DFT results

Ru(CH2CCH2) on Ru(0001) by rev-vdW-DF2 => minimum Ru(ads)-Ru(surf) bond distance 2.35 Å, d(C_ads–Ru_surf), shortest 2.18 Å, maximum C-H bond length within the adsorbate 1.15 Å, adsorbate Ru–C bond length 2.03 Å, length of the longest C-C bond within the adsorbed species 1.46 Å